chromium tin sulfide Cr₄SnS₈ (space group F4̄3m, No. 216), (001) surface, 10.0 Å film by DFT (LDA) -> electronic DOS in a window of about ±0.2 eV centered on the Fermi energy 0.296 states/eV per atom, electron spin polarization in an energy window around EF 77.55 %, maximum site-projected spin moment 2.866 μB
La3GeS2 (space group P-3m1), (11-20) surface, 10.6 Å film by DFT (LDA) -> electronic DOS in a window of about ±0.2 eV centered on the Fermi energy 0.432 states/eV per atom
intermetallic MgNi₂Al(110) (space group P4/mmm, No. 123), 6.1 Å film by DFT-r2SCAN -> electronic DOS in a window of about ±0.2 eV centered on the Fermi energy 0.597 states/eV per atom
strontium hafnium phosphide SrHfP₂ (space group R3m, No. 160), (112̄0) surface, 11.5 Å film by DFT-PBEsol -> electronic DOS in a window of about ±0.2 eV centered on the Fermi energy 0.137 states/eV per atom
intermetallic BaPt₂Zn₄, thin (100)-oriented layer, about 8 Å thick (on the ordered crystal's own axes), with Cd for the outermost Zn by DFT (LDA) -> electronic DOS in a window of about ±0.2 eV centered on the Fermi energy 0.335 states/eV per atom
Nb3Si2 (space group P4/mbm), (101) surface, 10.8 Å film by DFT-r2SCAN -> electronic DOS in a window of about ±0.2 eV centered on the Fermi energy 0.529 states/eV per atom
intermetallic InGa₂Sn(100) (space group P4/nmm, No. 129), 9.8 Å film by DFT-PBEsol -> electronic DOS in a window of about ±0.2 eV centered on the Fermi energy 0.509 states/eV per atom
WRu5Al4 (space group P4/mmm), (101) surface, 11.7 Å film by DFT (LDA) -> electronic DOS in a window of about ±0.2 eV centered on the Fermi energy 0.704 states/eV per atom
Mg6ZnIn2 (space group P-62m), (10-10) surface, 21.0 Å film by DFT-HSE06 (remark: doubtful) -> electronic DOS in a window of about ±0.2 eV centered on the Fermi energy 0.337 states/eV per atom
intermetallic Mn₄CuAl₅(110) (space group P4/mmm, No. 123), 5.8 Å film by DFT-PBEsol -> electronic DOS in a window of about ±0.2 eV centered on the Fermi energy 0.808 states/eV per atom, electron spin polarization in an energy window around EF -15.12 %, maximum site-projected spin moment 3.007 μB
titanium chromium nitride TiCrN (space group P4/nmm, No. 129), (100) surface, 5.9 Å film by DFT-r2SCAN (remark: doubtful) -> electronic DOS in a window of about ±0.2 eV centered on the Fermi energy 0.469 states/eV per atom, electron spin polarization in an energy window around EF 35.57 %, maximum site-projected spin moment 2.548 μB
titanium rhodium boride Ti₂Rh₆B (space group Fm3̄m, No. 225), (111) surface, 4.5 Å film by HISS -> electronic DOS in a window of about ±0.2 eV centered on the Fermi energy 0.726 states/eV per atom
VPtSSe3 (space group Cm), sheet, 2 layers by DFT (LDA) -> electronic DOS in a window of about ±0.2 eV centered on the Fermi energy 0.452 states/eV per atom, electron spin polarization in an energy window around EF 58.26 %, maximum site-projected spin moment 1.022 μB
intermetallic MgYAu₄Zn₂(112̄0) (space group R3̄m, No. 166), 4.5 Å film by DFT-HSE06 (remark: doubtful) -> electronic DOS in a window of about ±0.2 eV centered on the Fermi energy 0.442 states/eV per atom
intermetallic Mg₃Y₃Ir₂Au, thin (101̄0)-oriented layer, about 13 Å thick (on the ordered crystal's own axes), with La for the outermost Y by HSE12s -> electronic DOS in a window of about ±0.2 eV centered on the Fermi energy 0.523 states/eV per atom
ScHfIrPd (space group F-43m), (110) surface, 9.2 Å film by HISS+SOC (remark: doubtful) -> electronic DOS in a window of about ±0.2 eV centered on the Fermi energy 0.424 states/eV per atom
intermetallic V₂Mo₂Al₃(0001) (space group R3̄m, No. 166), 18.4 Å film by DFT-PBEsol -> electronic DOS in a window of about ±0.2 eV centered on the Fermi energy 0.796 states/eV per atom
intermetallic Ti₃Ru(010) (space group Immm, No. 71), 4.4 Å film by DFT-HSE06 -> electronic DOS in a window of about ±0.2 eV centered on the Fermi energy 1.037 states/eV per atom
MnCu3Al4 (space group P4/mmm), (110) surface, 10.3 Å film by DFT (LDA) (remark: doubtful) -> electronic DOS in a window of about ±0.2 eV centered on the Fermi energy 0.296 states/eV per atom
vanadium carbide V₃C₂ (space group Cmcm, No. 63), (010) surface, 9.3 Å film by DFT-r2SCAN -> electronic DOS in a window of about ±0.2 eV centered on the Fermi energy 0.658 states/eV per atom
intermetallic Rh₃Cu₇(110) (space group C2/m, No. 12), 14.1 Å film by WC -> electronic DOS in a window of about ±0.2 eV centered on the Fermi energy 1.015 states/eV per atom
zirconium chloride ZrCl (space group P3̄m1, No. 164) by HSE06+D3(BJ) -> electronic DOS in a window of about ±0.2 eV centered on the Fermi energy 0.486 states/eV per atom, average Fermi velocity 2.794 10⁵ m/s
strontium cobalt zinc phosphide SrCoZnP (space group P4/nmm, No. 129) by DFT-HSE06 -> electronic DOS in a window of about ±0.2 eV centered on the Fermi energy 0.371 states/eV per atom, electron spin polarization in an energy window around EF 20.81 %, maximum site-projected spin moment 0.654 μB
hafnium zirconium molybdenum nitride Hf₂ZrMo₃N₆ (space group P6̄2m, No. 189), (101̄0) surface, 4.4 Å film by DFT-PBEsol -> electronic DOS in a window of about ±0.2 eV centered on the Fermi energy 0.657 states/eV per atom
Ca2Mg2Cu, (11-20) film, about 8 Å thick (on the ordered crystal's own axes), with Li for the outermost Ca by DFT-r2SCAN (remark: doubtful) -> electronic DOS in a window of about ±0.2 eV centered on the Fermi energy 0.443 states/eV per atom
Sc3Ag2Ga4 (space group C2/m), (001) surface, 14.5 Å film by r2SCAN+rVV10 -> electronic DOS in a window of about ±0.2 eV centered on the Fermi energy 0.475 states/eV per atom
intermetallic Sc₃RhNi₂Sn₃(101̄0) (space group P6̄2m, No. 189), 6.3 Å film by DFT-PBEsol -> electronic DOS in a window of about ±0.2 eV centered on the Fermi energy 0.775 states/eV per atom
intermetallic MgLa₂Zn(110) (space group Fm3̄m, No. 225), 8.0 Å film by r2SCAN+D3(BJ)-ATM -> electronic DOS in a window of about ±0.2 eV centered on the Fermi energy 0.832 states/eV per atom
intermetallic CaTi₂Ir₂(100) (space group I4/mmm, No. 139), 4.2 Å film by r2SCAN+SOC -> electronic DOS in a window of about ±0.2 eV centered on the Fermi energy 0.866 states/eV per atom
Nb3Au2 (space group I4/mmm), (110) surface, 7.2 Å film by DFT-PBEsol -> electronic DOS in a window of about ±0.2 eV centered on the Fermi energy 0.871 states/eV per atom
calcium lanthanum nitride Ca₂LaN₂ (space group R3̄m, No. 166), (112̄0) surface, 7.4 Å film by DFT-PBEsol -> electronic DOS in a window of about ±0.2 eV centered on the Fermi energy 0.207 states/eV per atom
La₄GeSb, thin (001)-oriented layer, about 9 Å thick (on the ordered crystal's own axes) by vdW-DF3-opt2 -> electronic DOS in a window of about ±0.2 eV centered on the Fermi energy 1.456 states/eV per atom